{"formula": "MgLaCoAl₂ intermetallic", "sg": "P4/mmm, #123", "case": "neutral Al antisite on the La site, 30-atom cell", "xc": "DFT-HSE06", "density of states within about 0.4 eV of the Fermi level [states/eV per atom]": 0.400}